reaction Ir(MeCp)(cod)* + O* → Ir(cyclo[C(CH2)CHCHCHCH])(cod)* + OH* on Ir(111) precovered with 5.0 O per nm², 1.61 nm² cell, cod: 1,5-cyclooctadiene by optB88-vdW//rev-vdW-DF2 (remark: the same calculation in rev-vdW-DF2 missed its lab check on clean surfaces' barriers) -> E_a relative to separately adsorbed reactants 1.46 eV